First-principles data

Within PBEsol+DMFT, HfNiAuAl (P-3m1) is found to have a largest persistent d-electron local moment in the paramagnet of 0.063 μ_B, a highest instantaneous on-site magnetic moment of the d electrons of 1.021 μ_B and a quasiparticle mass enhancement of 1.086.
Mn<sub>3</sub>Fe<sub>3</sub>Ge<sub>2</sub> (Pmmm) (1:1 superlattice) was studied in DFT-LDA, where its total magnetic moment per atom equals 0.60 Bohr magnetons per atom.